Computed values

Task: estimate the r2SCAN+rVV10 result for the reaction H2(g) + CH3* → H* + CH4(g) (exchange with a surface group; the molecule's H atom bonds to the surface group's C atom, and the rest of the molecule stays on the surface) at a surface In atom at the trench's edge on otherwise clean InAs(001)-β2(2×4) surface (adjacent As-H group, surface supercell of 2.96 nm²) (remark: not checked against measurements).
Answer: adsorption energy prior to reaction, negative for binding -0.09 eV, reaction energy ΔE, separated reactants → separated products 0.06 eV, ΔE_rxn from the separated reactants to the separated products, at the most favourable site found -0.37 eV, energy of reaction from isolated reactants to adsorbed products, before any product desorbs -0.20 eV and E_des (product) 0.25 eV

Q: What does r²SCAN give for an O atom (bonded to 2 In and 1 Zn at 1.93 to 2.10 Å) in a-InZnO (In:Zn = 1:3) (sample 5, generated by quenching, no defect introduced) (remark: such values missed their lab check; a learned potential made the glass)?
A: The C_Q(¹⁷O) is 5.43 MHz and the ηQ is 0.48.